[r²SCAN] W on In's site with added H near the interface of amorphous Al2O3 on bixbyite In2O3(001), 3.7 Å into the bixbyite In2O3 from interface 1 (remark: one site in one model; the passivant doesn't stay bonded at the defect; this method missed its lab check): bond length O-H (q = +4) = 0.976 Å, harmonic O-H stretch wavenumber, charge state +4 = 3537 1/cm, anharmonic O–H stretch-mode frequency at charge state +4 = 3317 1/cm, harmonic O–deuterium stretch wavenumber, q = +4 = 2575 1/cm, anharmonic ν(O-D), q = +4 = 2458 1/cm
[r²SCAN] O vacancy with added 2 H near the interface of HfO2 on Si(001), 0.3 Å into the amorphous HfO2 from interface 1, the upper (001) face of Si against HfO2 (remark: one site in one model; the passivant doesn't stay bonded at the defect; its depth differs with its charge; this method missed its lab check): bond length O-H (q = +2) = 0.970 Å, harmonic O-H stretch wavenumber, charge state +2 = 3628 1/cm, anharmonic O–H stretch-mode frequency at charge state +2 = 3409 1/cm, harmonic O–deuterium stretch wavenumber, q = +2 = 2641 1/cm, anharmonic ν(O-D), q = +2 = 2525 1/cm
[r²SCAN] O vacancy with added NH near the a-SiO2/a-InGaZnO4 interface, d_int = 6.4 Å (in a-InGaZnO4, from interface #1) (remark: one site in one model; the passivant doesn't stay bonded at the defect; this method missed its lab check): bond length O-H (q = +3) = 0.974 Å, harmonic O-H stretch wavenumber, charge state +3 = 3594 1/cm, anharmonic O–H stretch-mode frequency at charge state +3 = 3394 1/cm, harmonic O–deuterium stretch wavenumber, q = +3 = 2617 1/cm, anharmonic ν(O-D), q = +3 = 2510 1/cm
[r²SCAN] an O vacancy with added H near the interface of amorphous HfO2 on amorphous InGa3Zn2O8, 2.0 Å into the amorphous HfO2 from interface 1 (remark: one site in one model; the passivant doesn't stay bonded at the defect; this method missed its lab check): bond length O-H (q = +3) = 0.989 Å, harmonic O-H stretch wavenumber, charge state +3 = 3265 1/cm, anharmonic O–H stretch-mode frequency at charge state +3 = 2941 1/cm, harmonic O–deuterium stretch wavenumber, q = +3 = 2377 1/cm, anharmonic ν(O-D), q = +3 = 2208 1/cm
[ωB97X-D3(BJ)] gaseous tBuCOOH⁺, doublet, cation of: pivalic acid: length of the O–H bond = 0.979 Å
[r²SCAN] O vacancy with 2 added H atoms near the amorphous HfO2/amorphous InGaZn4O7 interface, d_int = 1.8 Å (in a-HfO2, from interface #1) (remark: one site in one model; the passivant doesn't stay bonded at the defect; this method missed its lab check): bond length O-H (q = +4) = 1.000 Å, harmonic O-H stretch wavenumber, charge state +4 = 3087 1/cm, harmonic O–deuterium stretch wavenumber, q = +4 = 2248 1/cm
[r²SCAN] Ga dangling bond (backed by three N) with added OH near the interface of Al2O3 on Al0.25Ga0.75N(0001), Ga-face Al0.25Ga0.75N(0001)/Al2O3, interface no. 1, 0.8 Å on the Al0.25Ga0.75N side (remark: one site in one model; the passivant also bonds to other atoms; this method missed its lab check): bond length O-H (q = 0) = 0.961 Å, harmonic O-H stretch wavenumber, charge state 0 = 3795 1/cm, anharmonic O–H stretch-mode frequency at charge state 0 = 3618 1/cm, harmonic O–deuterium stretch wavenumber, q = 0 = 2763 1/cm, anharmonic ν(O-D), q = 0 = 2668 1/cm
[r²SCAN] Hf on In's site with added H near the interface of amorphous HfO2 on amorphous In2O3, 3.0 Å into the amorphous In2O3 from interface 1 (remark: one site in one model; this method missed its lab check): bond length O-H (q = +4) = 1.009 Å, harmonic O-H stretch wavenumber, charge state +4 = 2871 1/cm, harmonic O–deuterium stretch wavenumber, q = +4 = 2090 1/cm
[r²SCAN] H-decorated In vacancy near the interface of amorphous Al2O3 on amorphous In3GaZn2O8, d_int = 2.3 Å (in a-In3GaZn2O8, from interface #1) (remark: one site in one model; the passivant doesn't stay bonded at the defect; this method missed its lab check): bond length O-H (q = +1) = 0.980 Å, harmonic O-H stretch wavenumber, charge state +1 = 3447 1/cm, anharmonic O–H stretch-mode frequency at charge state +1 = 3191 1/cm, harmonic O–deuterium stretch wavenumber, q = +1 = 2509 1/cm, anharmonic ν(O-D), q = +1 = 2374 1/cm
[r²SCAN] a Ga dangling bond (backed by two As and one O) with added OH near the interface of Al2O3 on cation-terminated In0.5Ga0.5As(001), 0.4 Å into the In0.5Ga0.5As from interface 1, the upper cation-terminated (001) face of In0.5Ga0.5As against Al2O3 (remark: one site in one model; this method missed its lab check): bond length O-H (q = 0) = 0.967 Å, harmonic O-H stretch wavenumber, charge state 0 = 3692 1/cm, anharmonic O–H stretch-mode frequency at charge state 0 = 3490 1/cm, harmonic O–deuterium stretch wavenumber, q = 0 = 2688 1/cm, anharmonic ν(O-D), q = 0 = 2580 1/cm
[ωB97X-D3(BJ)] gaseous EtPO3H2⁺, doublet, cation of: ethylphosphonic acid: length of the O–H bond = 0.973 Å
[r²SCAN] H-decorated O vacancy near the interface of amorphous HfO2 on amorphous InGaZnO4, d_int = 5.7 Å (in a-HfO2, from interface #1) (remark: one site in one model; the passivant doesn't stay bonded at the defect; this method missed its lab check): bond length O-H (q = +3) = 0.978 Å, harmonic O-H stretch wavenumber, charge state +3 = 3474 1/cm, anharmonic O–H stretch-mode frequency at charge state +3 = 3209 1/cm, harmonic O–deuterium stretch wavenumber, q = +3 = 2529 1/cm, anharmonic ν(O-D), q = +3 = 2390 1/cm
[r²SCAN] an O vacancy with added 2 H near the interface of amorphous HfO2 on amorphous SiO2, 0.3 Å into the amorphous HfO2 from interface 1 (remark: one site in one model; this method missed its lab check): bond length O-H (q = +2) = 0.979 Å, harmonic O-H stretch wavenumber, charge state +2 = 3493 1/cm, anharmonic O–H stretch-mode frequency at charge state +2 = 3255 1/cm, harmonic O–deuterium stretch wavenumber, q = +2 = 2543 1/cm, anharmonic ν(O-D), q = +2 = 2418 1/cm
[r²SCAN] O vacancy with 2 added H atoms near the amorphous Al2O3/amorphous InGa3Zn2O8 interface, d_int = 0.3 Å (in a-InGa3Zn2O8, from interface #1) (remark: one site in one model; the passivant doesn't stay bonded at the defect; its depth differs with its charge; this method missed its lab check): bond length O-H (q = +4) = 0.971 Å, harmonic O-H stretch wavenumber, charge state +4 = 3590 1/cm, anharmonic O–H stretch-mode frequency at charge state +4 = 3352 1/cm, harmonic O–deuterium stretch wavenumber, q = +4 = 2613 1/cm, anharmonic ν(O-D), q = +4 = 2488 1/cm
[r²SCAN] V_O with H and F added, near the amorphous Al2O3/amorphous InGaZnO4 interface, d_int = 2.4 Å (in a-InGaZnO4, from interface #1) (remark: one site in one model; this method missed its lab check): bond length O-H (q = +2) = 0.998 Å, harmonic O-H stretch wavenumber, charge state +2 = 3076 1/cm, anharmonic O–H stretch-mode frequency at charge state +2 = 2688 1/cm, harmonic O–deuterium stretch wavenumber, q = +2 = 2239 1/cm, anharmonic ν(O-D), q = +2 = 2039 1/cm
[ωB97X-D3(BJ)] gaseous HONO⁻, doublet, anion of: nitrous acid: length of the O–H bond = 0.968 Å, length of the shortest N-O bond = 1.255 Å, longest bonded N–O distance = 1.569 Å
[r²SCAN] Sn substituting for Zn, with H added, near the a-Al2O3/a-InGaZn4O7 interface, d_int = 2.3 Å (in a-InGaZn4O7, from interface #1) (remark: one site in one model; this method missed its lab check): bond length O-H (q = +3) = 0.988 Å, harmonic O-H stretch wavenumber, charge state +3 = 3246 1/cm, anharmonic O–H stretch-mode frequency at charge state +3 = 2922 1/cm, harmonic O–deuterium stretch wavenumber, q = +3 = 2363 1/cm, anharmonic ν(O-D), q = +3 = 2194 1/cm
[r²SCAN] Si dangling bond (backed by two N and one O) with added OH near the interface of Si2N2O on Si(001), d_int = 3.5 Å (in a-Si2N2O, from interface #1) (remark: one site in one model; this method missed its lab check): bond length O-H (q = 0) = 0.971 Å, harmonic O-H stretch wavenumber, charge state 0 = 3522 1/cm, anharmonic O–H stretch-mode frequency at charge state 0 = 3251 1/cm, harmonic O–deuterium stretch wavenumber, q = 0 = 2564 1/cm, anharmonic ν(O-D), q = 0 = 2421 1/cm
[r²SCAN] O vacancy with added H near the interface of orthorhombic Hf0.5Zr0.5O2(100) on amorphous SiO2, within orthorhombic-phase Hf0.5Zr0.5O2 at a distance of 0.3 Å from interface 1 (remark: one site in one model; the passivant doesn't stay bonded at the defect; its depth differs with its charge; this method missed its lab check): bond length O-H (q = +3) = 0.983 Å, harmonic O-H stretch wavenumber, charge state +3 = 3349 1/cm, anharmonic O–H stretch-mode frequency at charge state +3 = 3049 1/cm, harmonic O–deuterium stretch wavenumber, q = +3 = 2438 1/cm, anharmonic ν(O-D), q = +3 = 2280 1/cm
[r²SCAN] Si dangling bond (backed by three O) with added OH near the interface of SiO2 on Si(001), d_int = 3.1 Å (in a-SiO2, from interface #1) (remark: one site in one model; this method missed its lab check): bond length O-H (q = 0) = 0.963 Å, harmonic O-H stretch wavenumber, charge state 0 = 3786 1/cm, anharmonic O–H stretch-mode frequency at charge state 0 = 3610 1/cm, harmonic O–deuterium stretch wavenumber, q = 0 = 2756 1/cm, anharmonic ν(O-D), q = 0 = 2663 1/cm
[r²SCAN] interstitial H in amorphous Ga2O3, charge 0, as a hydroxyl whose O is bonded to Ga at 1.91 Å, Ga at 2.02 Å, Ga at 2.33 Å, with the next O 2.7 Å from H (remark: a learned potential made the glass): d(O–H) = 0.996 Å, Bader net charge on hydrogen = 0.48 e
[r²SCAN] Si dangling bond (backed by two Si and one Ge) with added OH near the interface of HfO2/SiO2 on Si0.75Ge0.25(001) strained to Si, 0.5 Å into the Si0.75Ge0.25 from interface 1, its upper (001) face against SiO2 (remark: one site in one model; this method missed its lab check): bond length O-H (q = 0) = 0.962 Å, harmonic O-H stretch wavenumber, charge state 0 = 3799 1/cm, anharmonic O–H stretch-mode frequency at charge state 0 = 3623 1/cm, harmonic O–deuterium stretch wavenumber, q = 0 = 2765 1/cm, anharmonic ν(O-D), q = 0 = 2672 1/cm